Relaxed structures from a DFT study of Co on Al's site in InAl3P4 (P-43m)

They can include metastable forms and reference structures, such as a clean host or a free molecule. Learned potentials proposed many of the starting structures, and made any amorphous part.

A periodic cell (Al35CoIn12P48, charge +2), relaxed in r2SCAN:
96
Lattice="5.5794 11.1589 5.5794 5.5794 5.5794 -11.1589 -5.5794 11.1589 -5.5794" pbc="T T T"
P 1.372 18.324 -15.177
Al 2.775 16.758 -13.904
P 4.125 12.598 -12.598
P 1.442 15.28 -12.611
P 4.101 23.751 -12.616
In -0.003 11.169 -11.157
In 0.014 16.776 -11.178
Al 2.781 19.496 -11.169
In 5.558 5.619 -11.138
Al 2.805 8.337 -11.141
In 5.602 11.155 -11.134
Al 2.793 13.951 -11.147
P 1.481 12.593 -9.687
P 7.034 12.631 -9.698
P -1.458 15.303 -9.726
P 4.128 15.294 -9.71
P 1.45 18.203 -9.697
P 4.113 20.858 -9.727
P 4.248 9.579 -9.565
Co 5.588 8.345 -8.355
Al -2.801 11.166 -8.367
Al 0.007 13.963 -8.364
Al 5.587 13.978 -8.368
Al 2.8 16.742 -8.365
Al 0.008 19.536 -8.352
Al 5.583 19.53 -8.367
Al 2.795 22.304 -8.372
Al 8.369 22.307 -8.363
Al 5.578 25.094 -8.369
Al 2.813 11.155 -8.319
P 6.933 9.591 -7.164
P 4.2 7.155 -7.145
P 1.447 9.71 -7.035
P -1.479 12.628 -7.024
P 4.139 12.634 -7.037
P 1.461 15.292 -7.032
P 7.043 15.298 -7.027
P 4.111 18.219 -7.036
P 1.458 20.869 -7.03
P 7.053 20.862 -7.003
P 4.115 23.777 -7.041
Al -2.795 8.378 -5.568
Al 2.798 8.421 -5.583
In -0.002 11.187 -5.568
In 5.569 11.154 -5.603
Al 8.369 13.949 -5.591
Al -2.791 14.006 -5.578
Al 2.798 13.969 -5.571
In 0.015 16.767 -5.58
In 5.572 16.755 -5.597
Al 2.783 19.542 -5.567
P 1.468 7.047 -4.15
P -1.475 9.735 -4.121
P 4.146 9.706 -4.124
P 1.475 12.623 -4.127
P 7.05 12.595 -4.144
P -1.438 15.285 -4.12
P 4.139 15.302 -4.127
P 9.715 15.284 -4.125
P 1.46 18.206 -4.102
P 7.026 18.213 -4.112
P 4.121 20.88 -4.121
Al 2.795 5.602 -2.799
Al 0.004 8.387 -2.787
Al 2.804 11.175 -2.79
Al 0.027 13.956 -2.788
Al 5.59 13.955 -2.809
Al 2.793 16.74 -2.783
Al 8.376 16.752 -2.832
Al -0.015 19.535 -2.782
Al 5.556 19.541 -2.784
P 1.446 4.137 -1.46
P 4.12 7.044 -1.456
P 1.465 9.717 -1.461
P -1.446 12.63 -1.465
P 4.138 12.629 -1.462
P 7.054 15.308 -1.469
P 4.113 18.208 -1.452
P 1.462 15.291 -1.449
P 1.442 20.887 -1.424
Al 2.798 8.386 -0.005
In 0.016 11.169 0.01
In 5.581 11.166 -0.001
Al 2.801 13.956 -0.005
Al 8.365 13.953 -0.011
In 0.006 16.743 0.002
In 5.572 16.746 -0.012
P 4.123 9.714 1.461
P 1.469 12.633 1.457
P 7.039 12.623 1.456
P 4.127 15.293 1.452
P 1.464 18.196 1.465
Al 2.783 5.577 2.745
Al 2.786 11.165 2.786
Al 5.583 13.961 2.77
P 4.132 12.633 4.116

A periodic cell (Al35CoIn12P48, charge -2, atomic moments summing to 1.8 μB), relaxed in r2SCAN:
96
Lattice="5.5794 11.1589 5.5794 5.5794 5.5794 -11.1589 -5.5794 11.1589 -5.5794" pbc="T T T"
Al 2.791 11.153 -13.939
Al 0 13.968 -13.947
P 4.118 12.61 -12.607
P 1.451 15.301 -12.612
P 4.113 18.194 -12.622
P 4.102 23.772 -12.624
In 0.011 11.168 -11.159
Al -2.786 13.947 -11.152
Al 2.776 13.949 -11.17
In 5.568 16.748 -11.167
In -0.061 16.794 -11.217
Al 2.744 19.572 -11.208
In 5.564 22.328 -11.158
Al 2.822 8.41 -11.112
In 5.519 11.096 -11.105
P 1.468 12.614 -9.698
P 7.033 12.589 -9.701
P -1.449 15.283 -9.706
P 4.127 15.274 -9.709
P 1.454 18.19 -9.723
P 7.038 18.185 -9.69
P 4.118 20.857 -9.709
P 7.033 23.768 -9.693
P 4.163 9.627 -9.622
Co 5.595 8.265 -8.424
Al 0.014 8.36 -8.369
Al 2.817 11.106 -8.407
Al 0.004 13.941 -8.39
Al 5.579 13.924 -8.371
Al 2.775 16.732 -8.39
Al 8.38 16.731 -8.351
Al 5.575 19.533 -8.37
Al 2.785 22.316 -8.377
Al 2.813 5.607 -8.313
Al 8.323 11.095 -8.326
P 4.128 7.112 -7.086
P 6.963 9.609 -7.121
P -1.446 12.614 -7.061
P 1.452 9.696 -7.03
P 4.119 12.594 -7.043
P 1.454 15.274 -7.04
P 7.031 15.273 -7.032
P 4.116 18.183 -7.048
P 9.697 18.19 -7.016
P 1.448 20.857 -7.036
P 7.032 20.855 -7.033
P 4.121 23.773 -7.042
In 0.01 5.586 -5.57
Al 2.801 8.324 -5.601
In 5.634 11.098 -5.64
In -0.006 11.15 -5.589
Al -2.79 13.904 -5.563
Al 2.796 13.927 -5.593
Al 8.378 13.953 -5.561
In -0.007 16.729 -5.579
In 5.588 16.745 -5.572
Al 2.793 19.521 -5.586
In -5.532 11.197 -5.536
P 1.461 7.026 -4.097
P -1.438 9.676 -4.124
P 4.125 9.699 -4.144
P -4.083 12.63 -4.103
P 1.459 12.608 -4.121
P 7.027 12.612 -4.125
P -1.452 15.276 -4.126
P 4.12 15.272 -4.13
P 9.705 15.304 -4.119
P 1.458 18.193 -4.124
P 7.044 18.186 -4.117
P 4.13 20.853 -4.131
Al 0 2.78 -2.764
Al 2.779 5.551 -2.777
Al -0.003 8.342 -2.779
Al 5.576 8.362 -2.813
Al 2.793 11.134 -2.802
Al -2.793 11.163 -2.828
Al -0.009 13.938 -2.792
Al 5.583 13.94 -2.791
Al 2.789 16.727 -2.791
Al -0.003 19.518 -2.779
Al 2.795 22.304 -2.789
P 4.121 7.033 -1.464
P 1.451 9.694 -1.45
P 4.108 12.614 -1.464
P 1.45 15.279 -1.451
P 4.117 18.19 -1.461
P 1.454 20.852 -1.459
P 1.453 4.112 -1.432
P 7.025 15.27 -1.447
Al 2.776 8.345 0.007
In 5.573 11.162 -0.001
Al 2.786 13.944 0.009
Al 2.788 19.522 0.004
P 4.123 9.692 1.452
P 7.035 12.609 1.461
P 4.13 15.276 1.458

A periodic cell (Al35CoIn12P48, charge -1, atomic moments summing to 2.5 μB), relaxed in r2SCAN:
96
Lattice="5.5794 11.1589 5.5794 5.5794 5.5794 -11.1589 -5.5794 11.1589 -5.5794" pbc="T T T"
In 0.029 16.775 -16.705
P 1.444 18.231 -15.239
Al 2.792 11.151 -13.944
Al 0.001 13.959 -13.948
Al 2.773 22.288 -13.93
P 4.122 12.612 -12.614
P 1.452 15.292 -12.613
In 0.005 11.166 -11.161
Al -2.787 13.948 -11.156
Al 2.783 13.949 -11.165
In -0.031 16.773 -11.193
Al 2.773 19.549 -11.18
In 5.574 22.327 -11.158
Al 2.809 8.39 -11.134
In 5.55 11.129 -11.129
P 4.149 9.659 -9.662
P 1.464 12.613 -9.698
P -1.451 15.285 -9.707
P 4.128 15.278 -9.709
P 1.458 18.192 -9.713
P 7.04 18.189 -9.696
P 4.127 20.859 -9.706
P 7.038 23.772 -9.695
Al 0.008 8.364 -8.37
Co 5.581 8.361 -8.369
Al 2.808 11.128 -8.39
Al -2.787 11.151 -8.366
Al 0 13.945 -8.376
Al 5.581 13.937 -8.371
Al 2.784 16.732 -8.381
Al 8.376 16.732 -8.36
Al 5.581 19.53 -8.369
Al 2.789 22.312 -8.374
Al 2.806 5.59 -8.343
P 4.136 7.074 -7.079
P 7.015 9.659 -7.075
P 1.453 9.701 -7.033
P -1.459 12.62 -7.043
P 4.121 12.607 -7.043
P 1.455 15.28 -7.036
P 7.032 15.278 -7.032
P 4.118 18.191 -7.045
P 9.699 18.194 -7.028
P 1.452 20.859 -7.034
P 7.034 20.857 -7.032
P 4.119 23.775 -7.042
In 0.005 5.585 -5.578
Al 2.805 8.345 -5.601
Al -2.791 8.369 -5.577
In 5.608 11.129 -5.616
In -0.002 11.158 -5.586
Al -2.805 13.924 -5.558
Al 2.794 13.938 -5.587
Al 8.376 13.952 -5.571
In -0.004 16.739 -5.58
In 5.585 16.747 -5.577
Al 2.792 19.525 -5.582
P 1.463 7.036 -4.117
P -1.45 9.698 -4.125
P 4.128 9.7 -4.139
P 1.46 12.612 -4.122
P 7.034 12.61 -4.127
P -1.452 15.28 -4.128
P 4.124 15.278 -4.13
P 9.708 15.293 -4.125
P 1.46 18.195 -4.121
P 7.043 18.191 -4.119
P 4.128 20.859 -4.127
Al 0.001 2.786 -2.776
Al 2.784 5.565 -2.786
Al -0.001 8.36 -2.789
Al 5.581 8.366 -2.804
Al 2.794 11.144 -2.799
Al -2.805 11.17 -2.813
Al -0.004 13.944 -2.792
Al 5.582 13.943 -2.794
Al 2.79 16.73 -2.79
Al 0.001 19.527 -2.784
P 4.121 7.037 -1.465
P 1.455 9.699 -1.454
P -1.463 12.616 -1.462
P 4.115 12.616 -1.464
P 1.452 15.28 -1.453
P 7.029 15.275 -1.453
P -1.465 18.197 -1.464
P 4.117 18.196 -1.461
P 1.451 20.863 -1.451
P 1.454 4.12 -1.443
Al 2.785 8.358 0.003
In -0.005 11.166 -0.007
In 5.579 11.165 -0.001
Al 2.789 13.946 0.004
P 1.458 7.024 1.458
P 4.126 9.7 1.451
P 7.038 12.614 1.461
P 4.13 15.279 1.454

A periodic cell (Al35CoIn12P48, charge +1, atomic moments summing to 1.1 μB), relaxed in r2SCAN:
96
Lattice="5.5794 11.1589 5.5794 5.5794 5.5794 -11.1589 -5.5794 11.1589 -5.5794" pbc="T T T"
P 1.427 18.3 -15.159
Al 2.786 11.154 -13.937
Al -0.005 13.953 -13.944
Al 2.799 16.758 -13.907
P 4.13 12.594 -12.59
P 1.447 15.291 -12.607
P 4.113 23.765 -12.61
In -0.016 11.183 -11.161
Al 2.79 13.953 -11.153
In -0.003 16.806 -11.208
Al 2.813 19.51 -11.161
In 5.569 5.655 -11.099
In 5.587 11.129 -11.108
P 1.456 12.617 -9.694
P 7.045 12.609 -9.687
P -1.46 15.317 -9.733
P 4.135 15.286 -9.712
P 1.459 18.2 -9.708
P 4.129 20.868 -9.713
P 7.045 23.788 -9.685
P 4.152 9.591 -9.608
Co 5.585 8.39 -8.375
Al 2.783 11.149 -8.362
Al -2.803 11.174 -8.36
Al -0.004 13.976 -8.371
Al 5.585 13.956 -8.371
Al 2.798 16.738 -8.378
Al 8.37 16.743 -8.36
Al 0.008 19.533 -8.37
Al 5.58 19.531 -8.369
Al 2.79 22.311 -8.377
P 4.169 7.144 -7.152
P 7.012 9.577 -7.121
P 4.127 12.611 -7.054
P 1.43 9.716 -7.042
P -1.479 12.637 -7.02
P 1.462 15.294 -7.035
P 7.035 15.289 -7.03
P 4.104 18.215 -7.043
P 9.701 18.216 -7.028
P 1.453 20.872 -7.036
P 7.025 20.873 -7.021
P 4.103 23.79 -7.044
Al -2.795 8.385 -5.563
Al 2.791 8.408 -5.608
In 5.577 11.118 -5.64
In -0.007 11.182 -5.57
Al 2.796 13.95 -5.586
Al 8.366 13.95 -5.584
Al -2.786 13.994 -5.554
In 5.559 16.748 -5.601
In 0.021 16.768 -5.581
Al 2.782 19.546 -5.573
Al 8.347 19.525 -5.572
P 1.471 7.041 -4.152
P 7.036 12.587 -4.156
P -1.462 9.723 -4.111
P 4.139 9.7 -4.14
P 1.473 12.618 -4.126
P -1.421 15.294 -4.119
P 4.125 15.289 -4.136
P 9.706 15.293 -4.126
P 1.463 18.215 -4.102
P 7.004 18.208 -4.13
P 4.113 20.888 -4.122
Al -0.001 2.801 -2.79
Al 2.791 5.594 -2.794
Al 0.012 8.371 -2.785
Al 2.803 11.157 -2.797
Al 5.581 13.946 -2.815
Al 0.032 13.954 -2.784
Al -2.782 16.717 -2.802
Al 2.792 16.739 -2.787
Al 8.362 16.765 -2.829
Al -0.006 19.546 -2.768
Al 5.549 19.539 -2.79
P 4.126 7.042 -1.463
P 1.476 9.697 -1.455
P 4.129 12.623 -1.466
P 7.04 15.304 -1.477
P 4.106 18.208 -1.451
P 1.45 4.133 -1.444
P -1.422 12.622 -1.449
P 1.465 15.294 -1.444
P 1.441 20.906 -1.408
Al 2.803 8.368 0.006
In 0.032 11.158 0.008
In 5.578 11.167 -0.001
Al 2.799 13.953 0
Al 8.357 13.964 -0.008
In 5.566 16.743 -0.008
In 0.013 16.754 0.009
P 4.127 9.713 1.466
P 1.471 12.627 1.465
P 7.032 12.628 1.458
P 4.124 15.291 1.459

A periodic cell (Al17CoIn6P24, charge +2), relaxed in HSE06:
48
Lattice="-5.5794 -5.5794 5.5794 -5.5794 5.5794 5.5794 -5.5794 0 -11.1589" pbc="T T T"
P -6.964 1.583 -7.15
Al -8.381 -2.725 -5.584
In -11.141 -0.023 -5.564
In -5.527 0.036 -5.612
Al -8.361 2.856 -5.574
P -7.024 -1.422 -4.16
P -9.7 1.464 -4.155
P -9.792 -3.984 -3.993
P -12.527 -1.584 -3.983
Al -8.371 0.013 -2.854
Co -11.166 -2.791 -2.778
Al -2.791 -0.011 -2.79
Al -11.16 2.793 -2.79
Al -5.591 2.786 -2.762
Al -13.945 0.008 -2.726
P -9.788 -1.584 -1.595
P -7.005 -4.115 -1.466
P -4.119 -1.469 -1.464
P -7.062 1.428 -1.461
P -9.702 4.115 -1.458
P -15.3 -1.422 -1.42
P -12.623 1.469 -1.426
Al -8.365 -2.848 -0.007
In -11.182 -0.024 -0.02
In -5.585 -0.02 -0.017
In -0.053 0.038 0.03
Al -8.363 2.775 0.004
P -7.052 -1.472 1.428
P -9.693 1.409 1.427
P -9.711 -4.111 1.47
P -12.623 -1.426 1.477
P -4.157 1.465 1.465
P -7.04 4.113 1.462
Al -2.786 0.02 2.729
Al -5.568 -2.795 2.76
Al -13.957 0.022 2.85
Al -8.369 -0.03 2.787
Al -11.138 2.788 2.751
Al -5.605 2.789 2.825
P -7.03 -4.109 4.11
P -9.685 -1.471 4.147
P -4.12 -1.428 4.108
P -7.049 1.411 4.151
Al -8.373 -2.845 5.587
In -11.152 -0.02 5.591
Al -8.377 2.775 5.576
P -9.677 1.424 7.04
P -7.038 4.117 7.038

A periodic cell (Al17CoIn6P24, charge +1, net moment 1 μB), relaxed in HSE06:
48
Lattice="-5.5794 -5.5794 5.5794 -5.5794 5.5794 5.5794 -5.5794 0 -11.1589" pbc="T T T"
P -7.057 -1.435 -9.675
P -7.091 1.546 -7.101
P -9.715 -1.465 -7.015
In -5.532 0.07 -5.662
Al -8.321 -2.762 -5.59
Al -8.42 2.818 -5.567
In -11.206 -5.508 -5.501
In -11.168 -0.066 -5.52
P -6.978 -1.409 -4.184
P -9.654 -4.03 -4.05
P -9.724 1.441 -4.12
P -12.677 -1.531 -4.031
Co -11.163 -2.789 -2.789
Al -8.33 0.006 -2.841
Al -2.79 0.001 -2.789
Al -11.163 2.802 -2.788
Al -13.992 0.007 -2.741
P -6.974 -4.136 -1.462
P -9.645 -1.536 -1.547
P -4.11 -1.468 -1.464
P -12.601 1.442 -1.457
P -7.04 1.454 -1.476
P -9.682 4.14 -1.486
In -11.153 -0.066 -0.063
Al -8.312 -2.819 -0.015
In -5.595 -0.016 -0.029
Al -8.369 2.785 -0.014
P -9.686 -4.11 1.43
P -12.607 -1.464 1.436
P -7.028 -1.456 1.445
P -9.693 1.408 1.411
P -4.188 1.442 1.463
P -7.048 4.114 1.463
Al -11.128 2.788 2.75
Al -11.149 -2.798 2.781
Al -5.594 -2.797 2.797
Al -13.897 0.013 2.796
Al -8.371 -0.024 2.789
Al -2.842 0.013 2.784
Al -5.615 2.788 2.83
P -9.711 -1.461 4.132
P -7.056 -4.107 4.151
P -7.048 1.407 4.169
P -4.184 4.169 4.184
Al -8.428 -2.817 5.598
In -11.143 -0.016 5.603
Al -8.37 2.785 5.594
P -9.704 1.455 7.055

A periodic cell (Al17CoIn6P24, net moment 2 μB), relaxed in HSE06:
48
Lattice="-5.5794 -5.5794 5.5794 -5.5794 5.5794 5.5794 -5.5794 0 -11.1589" pbc="T T T"
P -7.032 -1.427 -9.692
P -9.677 -1.448 -7.037
P -7.064 1.539 -7.045
In -11.16 -5.526 -5.55
Al -8.333 -2.796 -5.604
In -5.567 0.058 -5.619
Al -8.41 2.797 -5.554
In -11.162 -0.066 -5.546
P -7.008 -1.436 -4.16
P -9.686 -4.052 -4.126
P -9.724 1.427 -4.11
Co -11.152 -2.793 -2.79
Al -13.952 -0.036 -2.773
Al -8.375 -0.038 -2.795
Al -2.791 -0.007 -2.791
Al -11.163 2.793 -2.79
Al -5.601 2.789 -2.797
P -9.692 -1.525 -1.459
P -12.593 1.427 -1.466
P -7.054 1.443 -1.466
P -9.705 4.15 -1.475
P -7.01 -4.112 -1.444
P -4.119 -1.461 -1.449
Al -8.348 -2.789 0.018
In -11.143 -0.052 -0.024
In -5.596 -0.01 -0.012
Al -8.379 2.797 -0.015
P -9.703 1.439 1.434
P -4.159 1.458 1.439
P -9.701 -4.117 1.462
P -7.024 -1.456 1.469
P -12.636 -1.443 1.458
P -7.036 4.119 1.451
Al -5.564 -2.788 2.797
Al -13.945 0.05 2.786
Al -8.372 -0.003 2.791
Al -2.798 0.046 2.778
Al -11.145 2.793 2.774
Al -5.599 2.781 2.807
P -7.038 -4.122 4.117
P -9.715 -1.462 4.114
P -7.036 1.425 4.16
P -4.162 4.134 4.153
Al -8.395 -2.802 5.56
In -11.148 -0.004 5.582
Al -8.363 2.792 5.599
P -9.691 1.44 7.049
P -7.063 -1.537 7.056

A periodic cell (Al17CoIn6P24, charge -1, net moment 3 μB), relaxed in HSE06:
48
Lattice="-5.5794 -5.5794 5.5794 -5.5794 5.5794 5.5794 -5.5794 0 -11.1589" pbc="T T T"
P -7.034 -1.45 -9.699
Al -8.366 0.008 -8.343
P -7.038 1.468 -7.051
P -9.711 -1.458 -7.025
In -11.134 -5.564 -5.557
Al -8.378 -2.812 -5.567
In -11.182 -0.025 -5.552
In -5.605 0.014 -5.604
Al -8.365 2.764 -5.591
P -9.702 -4.111 -4.106
P -12.621 -1.477 -4.107
P -7.035 -1.449 -4.129
P -9.706 1.448 -4.121
Co -11.16 -2.794 -2.79
Al -5.586 -2.784 -2.798
Al -8.38 -0.012 -2.771
Al -2.791 0.011 -2.791
Al -11.163 2.779 -2.789
P -7.03 -4.126 -1.459
P -9.697 -1.481 -1.472
P -4.123 -1.456 -1.459
P -12.617 1.446 -1.454
P -7.034 1.461 -1.454
P -9.707 4.126 -1.461
P -15.284 -1.449 -1.449
Al -8.373 -2.775 -0.011
In -11.135 -0.026 -0.03
In -5.581 0 -0.002
Al -8.376 2.796 -0.004
P -9.707 -4.125 1.447
P -12.612 -1.456 1.442
P -7.033 -1.451 1.462
P -4.134 1.45 1.46
P -9.71 1.456 1.451
P -7.036 4.124 1.459
Al -11.162 -2.787 2.779
Al -5.582 -2.79 2.8
Al -13.954 0.007 2.765
Al -8.372 0.009 2.79
Al -5.575 2.795 2.8
P -7.038 -4.125 4.135
P -9.707 -1.455 4.119
P -7.031 1.454 4.128
Al -8.368 -2.775 5.596
In -11.16 0 5.577
Al -8.363 2.795 5.584
P -9.71 1.46 7.032
Al -8.362 -0.011 8.349

A periodic cell (Al17CoIn6P24, charge -2, net moment 2 μB), relaxed in HSE06 with forces of up to 0.10 eV/Å left:
48
Lattice="-5.5794 -5.5794 5.5794 -5.5794 5.5794 5.5794 -5.5794 0 -11.1589" pbc="T T T"
P -7.03 -1.428 -9.699
Al -8.367 0.021 -8.317
P -9.714 -1.457 -7.014
P -7.057 1.489 -7.045
In -11.103 -5.548 -5.554
Al -8.368 -2.833 -5.573
In -5.638 0.033 -5.608
Al -8.374 2.742 -5.585
P -9.678 -4.096 -4.117
P -12.573 -1.515 -4.056
P -7.041 -1.455 -4.124
P -9.723 1.438 -4.112
Co -11.158 -2.904 -2.797
Al -5.595 -2.783 -2.794
Al -2.791 0.023 -2.789
Al -11.162 2.782 -2.79
Al -8.405 -0.034 -2.749
P -7.04 -4.121 -1.453
P -15.277 -1.455 -1.455
P -9.745 -1.518 -1.524
P -4.121 -1.452 -1.457
P -12.598 1.438 -1.465
P -7.033 1.463 -1.456
P -9.713 4.149 -1.46
In -11.105 -0.05 -0.054
Al -8.402 -2.733 -0.038
In -5.582 0.007 0.004
Al -8.382 2.806 -0.012
P -9.701 -4.12 1.438
P -12.608 -1.457 1.432
P -7.037 -1.451 1.465
P -9.71 1.468 1.454
P -4.125 1.457 1.453
P -7.039 4.129 1.459
Al -13.952 0.018 2.739
Al -11.164 -2.786 2.767
Al -5.582 -2.786 2.811
Al -8.373 0.018 2.792
Al -5.567 2.797 2.796
P -7.041 -4.12 4.144
P -9.708 -1.457 4.118
P -7.032 1.469 4.125
Al -8.339 -2.734 5.621
In -11.159 0.008 5.573
In -5.633 -0.048 5.63
Al -8.36 2.804 5.595
P -9.711 1.463 7.038
Al -8.334 -0.032 8.328

A periodic cell (Al17CoIn6P24, charge +4, net moment 2 μB), relaxed in HSE06:
48
Lattice="-5.5794 -5.5794 5.5794 -5.5794 5.5794 5.5794 -5.5794 0 -11.1589" pbc="T T T"
P -7.049 -1.444 -9.678
P -7.131 1.612 -7.177
P -9.711 -1.467 -7.013
In -5.496 0.097 -5.681
Al -8.301 -2.74 -5.595
Al -8.439 2.842 -5.56
In -11.143 -0.076 -5.527
P -6.967 -1.375 -4.205
P -9.723 1.442 -4.119
P -9.614 -3.971 -3.97
P -12.695 -1.602 -3.948
Al -8.315 0.009 -2.861
Co -11.158 -2.804 -2.793
Al -2.793 -0.015 -2.788
Al -11.161 2.801 -2.792
Al -5.573 2.781 -2.778
Al -14.004 0.019 -2.711
P -9.625 -1.608 -1.62
P -6.978 -4.107 -1.487
P -4.11 -1.473 -1.461
P -12.596 1.455 -1.459
P -7.054 1.457 -1.463
P -9.692 4.132 -1.482
P -15.353 -1.381 -1.378
In -11.178 -0.074 -0.061
Al -8.309 -2.844 0.005
In -5.586 -0.034 -0.032
Al -8.374 2.788 -0.004
In -0.092 0.088 0.081
P -12.603 -1.472 1.437
P -7.043 -1.458 1.443
P -9.685 1.389 1.389
P -9.689 -4.096 1.463
P -4.192 1.48 1.474
P -7.055 4.114 1.467
Al -2.854 -0.023 2.741
Al -11.11 2.79 2.717
Al -5.586 -2.792 2.78
Al -13.879 -0.037 2.832
Al -8.371 -0.023 2.782
Al -5.631 2.792 2.857
P -7.051 -4.094 4.125
P -9.707 -1.451 4.131
P -7.057 1.386 4.195
Al -8.425 -2.83 5.567
In -11.139 -0.038 5.62
Al -8.37 2.782 5.591
P -9.701 1.46 7.049

A periodic cell (Al17CoIn6P24, charge +4), relaxed in HSE06 with forces of up to 0.16 eV/Å left:
48
Lattice="-5.5794 -5.5794 5.5794 -5.5794 5.5794 5.5794 -5.5794 0 -11.1589" pbc="T T T"
In -5.668 0.08 -11.056
P -7.051 -1.449 -9.666
P -7.125 1.579 -7.158
P -9.715 -1.486 -6.978
P -9.776 4.198 -6.96
In -5.462 0.08 -5.671
Al -8.29 -2.752 -5.586
Al -8.454 2.826 -5.571
In -11.16 -0.069 -5.519
P -6.967 -1.381 -4.194
P -9.738 1.431 -4.127
P -9.618 -3.974 -3.965
P -12.722 -1.62 -3.959
Al -8.311 0.034 -2.863
Co -11.17 -2.809 -2.776
Al -2.781 0.007 -2.796
Al -11.161 2.79 -2.788
Al -5.588 2.78 -2.814
P -9.623 -1.595 -1.618
P -6.991 -4.085 -1.521
P -4.085 -1.453 -1.463
P -12.598 1.437 -1.458
P -7.029 1.457 -1.472
P -9.685 4.122 -1.492
In -11.174 -0.079 -0.082
In -5.611 -0.03 -0.07
Al -8.286 -2.809 0.007
Al -8.364 2.787 -0.028
P -9.676 -4.084 1.448
P -12.613 -1.479 1.407
P -9.674 1.385 1.369
P -7.008 -1.44 1.491
P -4.162 1.482 1.543
P -7.069 4.12 1.455
Al -11.069 2.807 2.712
Al -5.578 -2.797 2.809
Al -13.88 -0.054 2.815
Al -2.854 -0.061 2.784
Al -8.377 -0.006 2.789
Al -5.664 2.812 2.865
P -7.049 -4.097 4.136
P -9.733 -1.455 4.094
P -7.079 1.392 4.203
Al -8.455 -2.831 5.545
In -11.126 -0.037 5.624
Al -8.372 2.799 5.608
P -9.715 1.462 7.043
Al -8.434 0.029 8.432

A periodic cell (Al17CoIn6P24, charge -4), relaxed in HSE06:
48
Lattice="-5.5794 -5.5794 5.5794 -5.5794 5.5794 5.5794 -5.5794 0 -11.1589" pbc="T T T"
P -7.013 -1.43 -9.703
Al -8.304 0.043 -8.273
P -6.91 1.576 -7.18
P -9.684 -1.481 -7.01
Al -8.304 2.671 -5.662
In -5.712 0.033 -5.647
Al -8.42 -2.904 -5.515
In -11.219 -0.098 -5.507
P -7.066 -1.491 -4.106
P -9.697 1.42 -4.136
P -9.808 -4.009 -4.001
P -12.488 -1.611 -4.003
Al -13.85 -0.078 -2.87
Co -11.149 -2.81 -2.8
Al -5.606 -2.795 -2.79
Al -2.783 0.022 -2.799
Al -11.15 2.75 -2.797
Al -8.45 -0.078 -2.728
P -9.807 -1.611 -1.592
P -7.065 -4.129 -1.463
P -15.235 -1.489 -1.488
P -4.123 -1.446 -1.456
P -12.605 1.422 -1.462
P -7.037 1.467 -1.467
P -9.713 4.152 -1.467
Al -8.44 -2.721 -0.063
In -11.079 -0.094 -0.095
In -16.595 0.03 0.048
In -5.578 0.027 0.012
Al -8.392 2.806 -0.019
P -9.714 -4.149 1.416
P -12.618 -1.478 1.407
P -4.08 1.454 1.449
P -7.024 4.129 1.441
P -7.028 -1.455 1.467
P -9.719 1.466 1.455
Al -11.161 -2.785 2.742
Al -13.999 0.039 2.678
Al -5.566 -2.789 2.82
Al -8.363 0.032 2.785
Al -5.539 2.786 2.779
P -7.014 -4.149 4.148
P -9.699 -1.457 4.102
P -7.005 1.468 4.112
Al -8.28 -2.719 5.628
In -11.148 0.026 5.554
Al -8.333 2.809 5.583
P -9.685 1.466 7.031

A periodic cell (Al17CoIn6P24, charge -4), relaxed in HSE06 with forces of up to 0.13 eV/Å left:
48
Lattice="-5.5794 -5.5794 5.5794 -5.5794 5.5794 5.5794 -5.5794 0 -11.1589" pbc="T T T"
P -7.024 -1.433 -9.695
Al -8.356 0.022 -8.315
P -7.03 1.503 -7.065
P -9.697 -1.467 -7.014
Al -8.343 -2.835 -5.581
In -5.633 0.033 -5.623
Al -8.367 2.74 -5.603
In -11.199 -0.053 -5.53
P -9.647 -4.128 -4.147
P -12.589 -1.511 -4.074
P -7.026 -1.457 -4.119
P -9.703 1.445 -4.124
Co -11.128 -2.901 -2.857
Al -8.406 -0.039 -2.753
Al -2.783 0.009 -2.792
Al -11.144 2.779 -2.802
Al -5.571 2.774 -2.812
P -7.038 -4.128 -1.458
P -9.746 -1.525 -1.516
P -4.119 -1.462 -1.456
P -7.031 1.447 -1.471
P -12.59 1.454 -1.476
P -9.698 4.141 -1.468
In -11.117 -0.054 -0.059
Al -8.395 -2.747 -0.035
In -16.683 0.021 0.016
In -5.58 -0.002 0.002
Al -8.369 2.788 -0.016
P -9.693 -4.136 1.434
P -12.604 -1.479 1.436
P -9.707 1.448 1.436
P -4.106 1.448 1.445
P -7.028 4.124 1.448
P -7.032 -1.468 1.463
Al -13.933 0.002 2.737
Al -5.571 -2.79 2.802
Al -8.361 0.014 2.783
Al -11.155 2.776 2.784
Al -5.571 2.772 2.777
P -7.028 -4.127 4.133
P -9.697 -1.466 4.099
P -7.022 1.453 4.133
P -4.123 4.115 4.101
Al -8.34 -2.745 5.598
In -11.144 0.001 5.561
Al -8.356 2.79 5.592
P -9.703 1.453 7.041
Al -8.331 -0.025 8.329

A periodic cell (Al17CoIn6P24, charge -3, net moment 1 μB), relaxed in HSE06:
48
Lattice="-5.5794 -5.5794 5.5794 -5.5794 5.5794 5.5794 -5.5794 0 -11.1589" pbc="T T T"
P -7.028 -1.419 -9.692
Al -8.38 0.03 -8.32
P -9.703 -1.463 -7.01
P -7.059 1.483 -7.043
In -11.107 -5.539 -5.56
Al -8.365 -2.849 -5.566
In -5.631 0.042 -5.606
Al -8.376 2.728 -5.59
P -9.681 -4.102 -4.118
P -12.576 -1.508 -4.068
P -7.038 -1.452 -4.124
P -9.721 1.443 -4.11
Co -11.159 -2.902 -2.797
Al -5.598 -2.782 -2.797
Al -2.793 -0.003 -2.788
Al -11.161 2.773 -2.789
Al -8.401 -0.028 -2.742
P -9.742 -1.513 -1.514
P -4.129 -1.455 -1.454
P -12.602 1.443 -1.465
P -7.035 1.469 -1.455
P -9.709 4.157 -1.468
P -7.035 -4.121 -1.441
Al -8.403 -2.726 -0.032
In -11.11 -0.045 -0.05
In -5.592 -0.012 0.005
Al -8.389 2.818 -0.015
P -9.699 -4.124 1.444
P -12.616 -1.461 1.429
P -4.127 1.458 1.442
P -7.036 -1.458 1.476
P -9.71 1.464 1.451
P -7.036 4.128 1.458
Al -13.94 0.029 2.742
Al -11.17 -2.779 2.761
Al -5.574 -2.779 2.819
Al -8.372 0.003 2.792
Al -5.567 2.797 2.796
P -7.044 -4.123 4.138
P -9.708 -1.462 4.107
P -7.032 1.465 4.131
Al -8.338 -2.725 5.614
In -11.15 -0.013 5.573
In -5.628 -0.044 5.624
Al -8.353 2.818 5.598
P -9.708 1.468 7.036
Al -8.34 -0.027 8.321
P -9.7 -1.457 9.699
